DFT results

[LDA] Hf3TiO8 (Immm) (remark: doubtful: it includes the strain energy of another functional's geometry): formation energy referenced to the P42/mnm phases of TiO2 and HfO2 = 19.25 meV atom⁻¹
[LDA] ordered Hf0.5Ti0.5O2 (I4_1md) (remark: doubtful: it includes the strain energy of another functional's geometry): formation energy referenced to the P42/mnm phases of TiO2 and HfO2 = 21.53 meV atom⁻¹